Simulation summary

Formula & Symmetry & Case & Functional & Surface energy [J/m2] \\
\hline
Ti$_3$Nb$_2$N$_5$ (001) & #71 & 7.6 Å thin film & PBEsol & 2.81 \\
Ga$_2$Al$_3$As$_3$Sb$_2$ (010) & #8 & 6.3 Å thin film & PET-OMAD-S (machine-learned potential) & 0.64 \\
RuIn$_3$ (001) & #136 & 10.8 Å thin film & PBEsol & 1.49 \\
HfNbC2 & R-3m & (10-10) surface, 5.5 Å film & PBEsol & 3.91 \\